First-principles data

We ran rev-vdW-DF2 on cyclo[C(CH(CH3)2)CH(O)CHC(CH3)CHCH]_ad → cyclo[C(CH(CH3)2)CH(O)CHC(CH2)CHCH]_ad + H_ad on the (0001) surface of Ru and found that its C–H distance in the transition state, breaking bond is 1.44 Å, its imaginary frequency of the transition state (magnitude, rigid slab) is 846 cm⁻¹, its Bader charge on the adsorbate in the transition state (net) is -0.86 e and its zero-point energy contribution to the forward activation barrier is -0.12 eV.
We ran rev-vdW-DF2 on the elementary step CH3C(O)CC(CH)O* + * → CH2C(O)CC(CH)O* + H* on Mo(110) and found that its C–H distance in the transition state, breaking bond is 1.51 Å, its imaginary frequency of the transition state (magnitude, rigid slab) is 1019 cm⁻¹, its Bader charge on the adsorbate in the transition state (net) is -2.66 e and its zero-point energy contribution to the forward activation barrier is -0.17 eV.